Calculated properties

CaLa2MnO6 (R-3) by r2SCAN+U -> CBM effective mass 2.70 m_e